α-PbO2-type TiO2 supercell of 16 formula units with 1 Ti replaced by Al and another 1 by V, lowest arrangement found, stress-free
functional: DFT-PBEsol
remark: the same calculation in r2SCAN+rVV10 missed its lab check; these methods wrongly put other TiO2 phases below rutile; the α-PbO2-type cell's phonons weren't tested
energy relative to the rutile phase: -21.9 meV per formula unit

the gas-phase dissociation BMeEt → BEt + CH3
functional: r2SCAN-D4//ωB97X-D3(BJ)
remark: not checked against measurements
bond dissociation energy at 0 K: 3.48 eV

MoO2Cl2 + H2 → Mo(OH)2Cl2 (addition, gas phase)
functional: ωB97X-D3(BJ)
reaction entropy at 298 K and 1 bar: -87.1 J/(mol K)
zero-point contribution to the reaction enthalpy: 25.1 kJ/mol

amorphous In-Zn oxide (In:Zn = 1:2), O atom (neighbours Zn at 1.93 Å (which has 4 O), Zn at 1.93 Å (3 O), Zn at 1.95 Å (4 O), Zn at 2.06 Å (4 O); 3.12 Å from the defect) at an O vacancy (charge +1; the missing O was bonded to 1 In and 2 Zn; nearest metals Zn at 1.9 Å, Zn at 1.9 Å, In at 2.1 Å, Zn at 3.3 Å and Zn at 3.4 Å)
functional: DFT-r2SCAN
remark: not checked against measurements; a learned potential made the glass; this form is never the stable one in HSE06
isotropic ¹⁷O hyperfine coupling: -28.9 MHz
principal ¹⁷O hyperfine value (smallest in size): -19.1 MHz
principal ¹⁷O hyperfine value (middle in size): -19.2 MHz
principal ¹⁷O hyperfine value (largest in size): -48.3 MHz

isolated neutral O–Ca atom pair, lowest electronic state found, spin-unrestricted
functional: scalar-relativistic LDA
remark: unlike r2SCAN's
net number of unpaired spins (0.4 Å apart): 2
net number of unpaired spins (0.45 Å apart): 2

amorphous Na2Si2O5 network, reaction Na-O + H2O → Na-OH + H-O of one molecule with one Na-O bond, at one 2.48 Å bond picked for a low transition state, with the attacked Na bonded to 4 O, and the leaving O to 1 Si and 3 Na at angles of 96°, 120° and 121° to the bond
functional: rev-vdW-DF2 on r2SCAN+rVV10 geometries
remark: barely checked against measurements; a learned potential made the glass; other bonds change too; probably about 0.2 eV too low, to judge by coupled cluster on molecules; the search is unsure in glasses with a metal; leaves out any barrier to the bond's final parting
activation barrier (from the molecule's lowest state beside the bond): 0.56 eV

gaseous (N,N'-diisopropylacetamidinato)copper dimer ([Cu(iPr-amd)]2), C atom (bonded to 3 H and C; C-C 1.51 Å; one of 2 alike), isolated molecule
functional: r2SCAN+rVV10
bond length C-H: 1.09 Å

an intermediate of the gas-phase protolysis TaI5 + N2H4 → Ta(NH2NH)I4 + HI, singlet, whose only reacting bonds are the old H-N and the new Ta-N
functional: ωB97X-D3(BJ)
entropy at 298 K and 1 bar relative to the separated reactants: -173.8 J/(mol K)
I-H distance (additional bond between the two reactants): 2.36 Å
I-H Mayer bond order (additional bond between the two reactants): 0.27
total Hirshfeld charge on the first reactant's atoms: -0.33 e

bare NiAl(110) versus amorphous SiO2 with 4.1 OH per nm², initial uptake of HfCl4 with no inhibitor, precursor at 10 Pa
functional: transition-state theory on rev-vdW-DF2//r2SCAN+rVV10 (no better than guessing on published processes)
remark: this method missed its lab check on sticking probabilities; first steps on ideal surfaces, not a film's selectivity; one patch of a glass that a learned potential made; the limits are for a further step that takes 1 s or no time; the slab has a lower form; this approach missed its lab check on selectivity; uptake on NiAl(110) may be too high
lower limit of log10 of the uptake rate on NiAl(110) over that on SiO2 (150 °C): -5.7
lower limit of log10 of the uptake rate on NiAl(110) over that on SiO2 (250 °C): -7.3
lower limit of log10 of the uptake rate on NiAl(110) over that on SiO2 (350 °C): -8.1
upper limit of log10 of the uptake rate on NiAl(110) over that on SiO2 (150 °C): 0.1
upper limit of log10 of the uptake rate on NiAl(110) over that on SiO2 (250 °C): 0.4
upper limit of log10 of the uptake rate on NiAl(110) over that on SiO2 (350 °C): 1.0

vapor-phase elimination of atomic Cl from HfCl2Br to give HfClBr
functional: PBE0-D3(BJ)//ωB97X-D3(BJ)
remark: not checked against measurements
bond dissociation energy at 0 K: 5.23 eV

non-polar orthorhombic (Pbcn) HfO2 with Si on 6.25% of the cation sites, with the dopants filling adjacent cation planes in turn, normal to the polar phase's c axis, stress-free, Hf30Si2O64 cell
functional: r2SCAN+rVV10
remark: not checked against measurements
theoretical band gap (counting any defect levels): 4.89 eV

dried non-crystalline SiO2 featuring exposed, strained Si sites and free OH groups at an areal density of 1.4 nm⁻², reaction O-H* + HfCl4 → O-HfCl3* + HCl at a full inhibitor layer of butanethiol (bound by BuSH → C4H9S* + H*; 0.7 per nm²), 1.45 nm² cell, gas at 10 Pa
functional: transition-state theory on HSE06-D3(BJ)//r2SCAN+rVV10
remark: not checked against measurements; one patch of a glass that a learned potential made; the slab has a lower form; with estimated vibrations
Arrhenius activation energy of the reaction from the adsorbed state (250 °C): 0.74 eV
log10 of the rate constant of the reaction from the adsorbed state in s⁻¹ (250 °C): 6.0
log10 of the reverse rate constant in s⁻¹ (250 °C): 11.8
log10 of the reaction probability per collision (250 °C): -0.9

fluorinated m-HfO2(-111) at a coverage of 18.3 F atoms nm⁻², C atom (in C2H6, which has no bond to the surface; bonded to 3 H and C; one of 2 alike) of reacted AlMe3 (split into CH3Al (on F) and C2H6 (with no bond to the surface)), coverage 0.76 per nm²
functional: HSE06 ΔSCF on r2SCAN+rVV10 geometries
remark: its lab check passed, but had no case like this; the surface is metastable, as it has a lower form; other products may be lower
core-level C 1s binding energy (from the vacuum level of the adsorbate-free surface, calibrated to one measured line): 290.80 eV

NH2/NH-terminated β-Si3N4(0001) (6.0 NH2/nm², 6.0 NH/nm²), etch step (*N)2(*NH)SiH + HF(g) + H2O(g) → (*N)2(*NH)SiF + H2(g) + H2O(g) (HF replacing H, with H2O as the proton's relay), 1.50 nm² cell
functional: RPBE//r2SCAN+rVV10
remark: not checked against measurements
co-adsorption energy of both molecules before reaction (negative if bound): -0.58 eV
reaction energy (from the separated reactants to the separated products): -1.32 eV
reaction energy (from the separated reactants to the adsorbed products, before desorption): -1.42 eV
desorption energy of both gaseous products: 0.10 eV

hydrolysis of the Si–H bond of SiH3-H in water, 3 further explicit waters, in pure water, direct path with no adduct
functional: r2SCAN-D4/SMD//B3LYP-D4
remark: this method missed its lab check
Gibbs energy of the reactant complex relative to the separated reactants (25 °C): 16.5 kJ/mol
Gibbs energy of the transition state relative to the separated reactants (Si-O forms, Si-H breaks and 4 H transfers, 25 °C): 110.5 kJ/mol
Gibbs energy of the product complex relative to the separated reactants (25 °C): -45.3 kJ/mol

vapor-phase conversion of Rh(CH2CHCH2)3 to Rh(CH3N(CH3)NH)(CH2CHCH2)2 by protonolysis with (CH3)2NNH2 (byproduct CH3CHCH2)
functional: PW6B95-D3(BJ)//ωB97X-D3(BJ)
remark: the same calculation in ωB97M-V missed its lab check on transition metals' reaction enthalpies
reaction enthalpy at 298 K: 15.8 kJ/mol

clean MgO(100) surface, ligand transfer O* + CCl4 → O-CCl3* + Cl*, which hands Cl to a top Mg atom (originally bonded to 5 O), 1.41 nm² cell
functional: HSE06-D3(BJ)//r2SCAN+rVV10
remark: not checked against measurements
adsorption energy before reaction (negative if bound): -0.69 eV

bare Ru(0001) versus amorphous SiO2 with 4.1 OH per nm², initial uptake of MoCl5 after the inhibitor acetylacetone (enol) (100 Pa; a layer with a one-molecule gap in each cell wherever it stays), precursor at 10 Pa
functional: transition-state theory on rev-vdW-DF2//r2SCAN+rVV10 (no better than guessing on published processes)
remark: this method missed its lab check on sticking probabilities; first steps on ideal surfaces, not a film's selectivity; one patch of a glass that a learned potential made; the slab has a lower form; this approach missed its lab check on selectivity; uptake on Ru(0001) may be too high; uptake on SiO2 may be too low
log10 of the uptake rate on Ru(0001) over that on SiO2 (250 °C): 2.0
log10 of the uptake rate on Ru(0001) over that on SiO2 (400 °C): 2.5
log10 of the uptake rate on Ru(0001) over that on SiO2 (550 °C): 2.8

W(CH3)* + H* → W* + CH4* step on the Si-terminated (112) facet of tetragonal WSi2
functional: harmonic transition-state theory on optB88-vdW//rev-vdW-DF2
remark: the same calculation in rev-vdW-DF2 missed its lab check on barriers; probably too high; only an estimate, as no saddle converged
log10 of the forward rate constant in s⁻¹ (200 °C, per site at unit coverages): 0.1
log10 of the forward rate constant in s⁻¹ (300 °C, per site at unit coverages): 2.5
log10 of the forward rate constant in s⁻¹ (400 °C, per site at unit coverages): 4.2
log10 of the backward rate constant in s⁻¹ (300 °C, per site at unit coverages): 9.1

Ir_i in amorphous TaN, relaxed from the largest voids, mean over sites
functional: DFT-r2SCAN
remark: a learned potential made the glass
Bader charge of Ir (at the easiest hop's saddle): -0.78 e
Bader volume of Ir (at the easiest hop's saddle): 20.3 Å³
magnetic moment of Ir (at the easiest hop's saddle): 0.0 μB
distance from Ir to its nearest atom (at the easiest hop's saddle): 2.17 Å

short-circuited Pt(001)/PbZr0.5Ti0.5O3(001)/Pt(001) capacitor with a tetragonal P4mm film, 17 cation planes thick, ending in (Zr,Ti)O2, ordered alloy, fcc Pt strained to fit the film, abrupt single-domain model, planes counted from the interface that the polarization points away from
functional: r2SCAN+rVV10
remark: not checked against measurements
mean cation Bader charge in cation plane 1: 2.39 e
mean cation Bader charge in cation plane 2: 1.41 e
mean cation Bader charge in cation plane 3: 2.46 e
mean cation Bader charge in cation plane 4: 1.40 e
mean cation Bader charge in cation plane 5: 2.46 e
mean cation Bader charge in cation plane 6: 1.40 e

Ru in place of one Si atom in the top plane of the Si-terminated hexagonal MoSi2(10-11) surface
functional: r2SCAN+rVV10 on rescaled rev-vdW-DF2 geometries
remark: the same calculation in rev-vdW-DF2 missed its lab check on pure metals; metastable, as a structure with a displaced host atom lies lower
substitution energy (Ru taken from solid Ru, Si returned to solid Si): 1.79 eV
segregation energy (from the like site 4.5 Å deep, negative if this site is favored): -0.50 eV

gaseous BMe2Cl
functional: PBE0-D3(BJ)
dipole moment: 1.64 D
HOMO energy: -8.29 eV
theoretical HOMO-LUMO gap: 7.57 eV
zero-point energy: 204.9 kJ/mol
standard entropy at 298 K: 315 J/(mol K)
harmonic wavenumber of the strongest infrared band: 1102 cm-1

freestanding (010)-oriented Hf0.5Zr0.5O2 thin film 6 cation layers thick, cut from the ferroelectric orthorhombic Pca2_1 phase, polar axis c, Hf and Zr in alternate planes, with 2 HF taken up on each face per 27 Å² cell
functional: r2SCAN+rVV10
remark: not checked against measurements
mean bond length in cation layer 1 (counted from the surface, mean of both faces): 2.111 Å
mean bond length in cation layer 2 (counted from the surface, mean of both faces): 2.141 Å
mean bond length in cation layer 3 (counted from the surface, mean of both faces): 2.141 Å

gaseous SnFI⁻, doublet, anion of: fluoroiodotin
functional: ωB97X-D3(BJ)
zero-point energy: 0.047 eV

orthorhombic nickel monosilicide [Pmmn], with the a axis shorter than b
functional: DFT-PBEsol
remark: not checked against measurements
electron-phonon coupling constant λ: 0.202
transport electron-phonon coupling constant λ_tr (along a): 0.298
transport electron-phonon coupling constant λ_tr (along b): 0.253
transport electron-phonon coupling constant λ_tr (along c): 0.200
logarithmic average phonon energy ω_log: 21.3 meV

a-SiCN:H (39 at.% H, Si36N22C28H54), one CO molecule, at one cell's bottleneck, centred 2.1 Å from the nearest atom of the undisturbed glass, closest contact O to H 2.32 Å
functional: r2SCAN+rVV10
remark: the glass is a bond-switching model; for the intact gas, which may also react with the glass
length of the hop over the barrier: 7.1 Å
largest net move of an atom of the glass in the hop over the barrier: 0.1 Å
barrier of that single hop from its shallower side (at coarser settings): 0.32 eV
barrier of that single hop from its deeper side (at coarser settings): 0.34 eV

interstitial Mo in Si-rich a-SiN:H (13 at.% H), charge +4, Fermi level at mid-gap, mean over cells' lowest sites
functional: HSE06 on r2SCAN geometries
remark: not checked against measurements; the glass is a bond-switching model; charge or spin leaves the guest in some cells
solution energy (against a free Mo atom): 2.85 eV

free-standing h-BN monolayer with one B vacancy, the 3 atoms bordering it swapped for O, plus one Fe adatom, where it lands
functional: r2SCAN+rVV10
Bader charge of Fe: 0.11 e
Hirshfeld moment of Fe: 3.90 μB
net spin moment: 4 μB
shortest Fe-O distance: 2.34 Å

thermal ALD of Al3Ti on Al-terminated Al3Ti(110) from TiCl4, then AlH(CH3)2, doses: 10 Pa for 2 s then 100 Pa for 10 s, with 5 s purges
functional: a mean-field microkinetic model on r2SCAN+rVV10//rev-vdW-DF2 (worse than guessing on published processes)
remark: this model missed its lab check; saturation is unsure, as dense layers rebuild the surface; the cycles deposit an excess of the co-reactant's metal, off the film's composition, with solid C favoured; the co-reactant alone keeps depositing its own metal; the outcome rests on a by-product's vapour pressure, which is very unsure
net Al growth per cycle (200 °C): 320 atoms/nm²
net Ti growth per cycle (200 °C): 5.3 atoms/nm²

freestanding (001)-oriented ZrO2 thin film 6 cation layers thick, cut from the ferroelectric orthorhombic Pca2_1 phase, polar axis c, 1×2 cell, with 2 × (OH⁻ added on the positive face and H⁺ added on the negative face), doped with 1 Al for Zr and 1 interstitial H per 53 Å² cell, dopants in the middle layers
functional: one-shot HSE06 on r2SCAN+rVV10 orbitals and geometries
remark: not checked against measurements
solution energy (taking up corundum and H2O and giving off monoclinic ZrO2): 0.674 eV per Al

amorphous oxide with a metal composition of In:Ga:Zn = 1:3:6, O atom (bonded to 4 Zn; 3.02 Å from the defect) at an O vacancy (charge 0; the missing O was bonded to 1 In, 1 Ga and 2 Zn; nearest metals Ga at 1.7 Å, Zn at 1.7 Å, Zn at 1.9 Å, In at 2.8 Å and Ga at 3.5 Å)
functional: DFT-r2SCAN
remark: not checked against measurements; a learned potential made the glass; with the core hole its sign may differ
initial-state O 1s binding-energy shift (relative to its element's mean in the defect-free film): 0.25 eV
initial-state O 1s binding-energy shift (relative to the same atom without the defect): 0.08 eV